First-principles data

compound & system & functional & remark & shortest distance from the molecule's H to the surface's Hf [Å] & height of the precursor Hf atom above the topmost heavy atom of the undisturbed layer [Å] & net molecular charge in the adsorbed state (Bader partitioning) [e] \\
\hline
non-crystalline HfO₂ with 6.7 surface OH groups per square nanometer & (cyclopentadienyl)tris(dimethylamido)hafnium adsorbed on a full inhibitor layer of 2,2,6,6-tetramethyl-3,5-heptanedione (enol) (bound by Hthd + OH* → C11H19O2* + H2O; 1.7 per nm²), less one molecule per cell,, slab cell with a surface area of 1.19 nm² & r²SCAN+rVV10 & one patch of a glass that a learned potential made & 2.93 & -1.5 & 0.02 \\